## pseudolyonsite (Cu3V2O8), (001) surface plane, terminated by O (out of VO) over O, V (out of VO) and Cu
DFT-r2SCAN results
shift of the outer O atoms toward the vacuum, relative to the slab midplane: 0.00 Å

## YRh4Si2 (100) surface (space group Pnma), terminated by Rh over Y
DFT-r2SCAN results
shift of the outer Rh atoms toward the vacuum, relative to the slab midplane: -0.06 Å

## Mg3ZnIn2 (space group P4/mmm), (100) surface, ending in half a plane of ZnIn2 over 3 Mg
DFT-r2SCAN results
shift of the outer Zn atoms toward the vacuum, relative to the slab midplane: -0.34 Å
shift of the outer In atoms toward the vacuum, relative to the slab midplane: -0.13 Å

## YAsP4 (10-1) surface (space group P21/m), terminated by As (out of YAs) over Y (out of YAs) and 2 P
DFT-r2SCAN results
shift of the outer As atoms toward the vacuum, relative to the slab midplane: 0.31 Å

## LaCuS2 (11-1) surface (space group P21/c), terminated by S over Cu
DFT-r2SCAN results
shift of the outer S atoms toward the vacuum, relative to the slab midplane: -0.13 Å

## CdSb2 (space group Pna21), (010) surface, ending in Sb over Cd
r²SCAN+rVV10 results
shift of the outer Sb atoms toward the vacuum, relative to the slab midplane: -0.87 Å

## Sc2Te3 (space group Immm), (001) surface, ending in half a plane of Te over Sc
r²SCAN+rVV10 results
shift of the outer Te atoms toward the vacuum, relative to the slab midplane: -0.12 Å

## PdSn3 (001) surface (space group Cmce), terminated by a half layer of Pd over 3 Sn
DFT-r2SCAN results
shift of the outer Pd atoms toward the vacuum, relative to the slab midplane: -0.49 Å

## HfS2 (0001) surface (space group P63/mmc), terminated by S over Hf
r²SCAN+rVV10 results
shift of the outer S atoms toward the vacuum, relative to the slab midplane: 0.00 Å

## MgAl2 (101) surface (space group I41/amd), terminated by Al over Al, Al and Mg
DFT-r2SCAN results
shift of the outer Al atoms toward the vacuum, relative to the slab midplane: -0.12 Å

## ZrI3 (space group P63/mcm), (11-20) surface, ending in I (out of 3 I) over 2 I (out of 3 I) and 2 Zr
r²SCAN+rVV10 results
shift of the outer I atoms toward the vacuum, relative to the slab midplane: 0.02 Å

## Y3Sc3NiTe2 (10-10) surface (space group P-62m), terminated by Y over Te
DFT-r2SCAN results
shift of the outer Y atoms toward the vacuum, relative to the slab midplane: -0.13 Å

## MgNbRu2 (space group P4/mmm), (101) surface, ending in half a plane of Mg over Ru
DFT-r2SCAN results
shift of the outer Mg atoms toward the vacuum, relative to the slab midplane: -0.07 Å

## K2AgF4 (space group P21/c), (11-1) surface, ending in KF over F, F, KF and 2 Ag
DFT-r2SCAN results
shift of the outer K atoms toward the vacuum, relative to the slab midplane: -0.11 Å
shift of the outer F atoms toward the vacuum, relative to the slab midplane: -0.06 Å

## K4Nb2Si8O23 (110) surface (space group P-1), terminated by O over K, KO, Si and O
DFT-r2SCAN results
shift of the outer O atoms toward the vacuum, relative to the slab midplane: -0.71 Å

## Hf5AlSn2 (100) surface (space group I4/mcm), terminated by Hf over Sn
DFT-r2SCAN results
shift of the outer Hf atoms toward the vacuum, relative to the slab midplane: -0.33 Å